Relaxed structures from a DFT study of the aqueous cleavage of the Si-O bond of Si(OH)-O at a corner of the cube Si8O12, whose other corners bear H (a cluster model of SiO2) by HF; 3 further explicit waters

They can include metastable forms and fragments. Learned potentials proposed many of the starting structures.

The reactants' complex (1 F, 15 H, 16 O and 8 Si atoms, singlet), relaxed in B3LYP-D4 in a continuum of water:
40
pbc="F F F"
O -1.98 2.021 -1.211
Si -0.773 1.325 -0.386
O -1.333 0.078 0.491
Si -1.076 -1.201 1.467
O -0.069 -2.242 0.716
Si 1.384 -2.525 0.031
O 2.557 -2.221 1.121
Si 3.319 -1.202 2.14
O 2.251 -0.652 3.242
Si 0.852 0.124 3.562
O -0.374 -0.677 2.844
O 0.934 1.636 2.956
Si 1.137 2.649 1.695
O 2.573 2.339 0.988
Si 3.62 1.309 0.28
O 3.904 0.061 1.291
O 2.958 0.735 -1.096
Si 1.697 -0.006 -1.819
O 1.57 -1.53 -1.248
O 0.33 0.803 -1.457
O -0.055 2.392 0.611
F -4.392 1.235 -0.558
O -2.113 0.816 -3.779
O -2.247 -1.612 -2.521
O -4.184 -1.122 -0.797
H -4.32 0.182 -0.671
H -2.338 -1.864 1.777
H 1.461 -3.915 -0.41
H 4.413 -1.897 2.812
H 0.633 0.177 5.004
H 1.096 4.033 2.156
H 4.871 1.999 -0.022
H 1.898 -0.032 -3.264
H -2.914 1.812 -0.948
H -1.308 0.989 -4.29
H -3.44 -1.328 -1.445
H -2.116 -0.764 -3.016
H -2.033 1.381 -2.982
H -4.99 -1.51 -1.174
H -1.4 -1.795 -2.088

The products' complex (1 F, 15 H, 16 O and 8 Si atoms, singlet), relaxed in B3LYP-D4 in a continuum of water:
40
pbc="F F F"
O -1.385 -0.077 -2.977
Si -1.337 -1.137 -1.771
O 0.158 -1.733 -1.636
Si 1.178 -2.731 -0.836
O 0.393 -3.33 0.462
Si -0.28 -3.088 1.928
O 0.848 -2.486 2.94
Si 1.774 -1.192 3.307
O 2.846 -0.947 2.105
Si 3.194 -0.717 0.529
O 2.473 -1.878 -0.358
O 2.635 0.735 0.062
Si 1.735 2.086 0.227
O 0.932 2.064 1.647
Si -0.033 1.304 2.713
O 0.813 0.118 3.449
O -1.303 0.648 1.928
Si -2.091 -0.593 1.236
O -1.493 -2.008 1.78
O -1.865 -0.512 -0.378
O 0.615 2.164 -0.95
F -2.303 -2.378 -2.111
O 1.001 1.269 -3.39
O -1.95 3.086 -0.632
O -2.995 1.932 -2.844
H -2.054 0.691 -2.949
H 1.602 -3.823 -1.708
H -0.795 -4.349 2.452
H 2.478 -1.433 4.564
H 4.64 -0.79 0.33
H 2.631 3.248 0.225
H -0.508 2.258 3.713
H -3.517 -0.505 1.543
H 0.162 0.758 -3.43
H -3.918 1.673 -2.696
H 0.927 1.944 -4.081
H -2.288 2.725 0.201
H -1.024 2.752 -0.698
H -2.703 2.379 -2.004
H 0.81 1.873 -1.892
